First-principles data

With r²SCAN, we obtain for Ag7Au3Sn (#156) a density of states at the Fermi level with spin-orbit coupling of 0.26 per eV per atom.

With r²SCAN, we obtain for TaPt9Zn2 (#123) a density of states at the Fermi level with spin-orbit coupling of 0.66 per eV per atom and an E_coh (SOC) of 5.26 eV/atom.